First-principles data

With HSE06-D3(BJ)//r2SCAN+rVV10, we obtain for the reaction Si-H* + SiH3(NiPr2) → Si-SiH3* + HNiPr2 (ligand exchange on a hydrogen-ended surface) on H-terminated Si(100)-(2×1) with one H per dimer atom (surface cell area 1.18 nm²) (remark: not checked against measurements) an activation barrier (from the adsorbed state) of 0.88 eV, a transition-state energy (relative to the separated reactants) of 0.32 eV, a reverse barrier (from the adsorbed products) of 0.85 eV and an overall barrier (largest rise from any state to a later one, desorption included) of 0.88 eV. With B2GP-PLYP-D3(BJ)//ωB97X-D3(BJ), we obtain for the gas-phase dissociative ionization e⁻ + ZnCpMe → ZnCp⁺ + CH3 + 2 e⁻ (remark: not checked against measurements) a thermochemical threshold energy at 0 K of 10.51 eV. Calculations on initially bare Pt(111), after adsorbing 1.2 H per nm² (0.80 nm² cell) with r2SCAN+rVV10 (remark: from a provisional projection; r2SCAN+rVV10's magnetism here may be an artefact) yield a mean H-Pt ICOHP (added H bonded to 1 Pt) of -3.85 eV and a mean H-Pt bond order ICOBI (added H bonded to 1 Pt) of 0.65. Calculations on the aqueous conversion of [Fe(NH3)4(H2O)2]²⁺ (octahedral, quintet) to [Fe(NH3)4(H2O)2]²⁺ (octahedral, singlet) with ωB97M-V/SMD//B3LYP-D4 with no outer waters (remark: not checked against measurements; a species may have a lower form) yield a standard Gibbs energy change at 25 °C of 68.0 kJ/mol.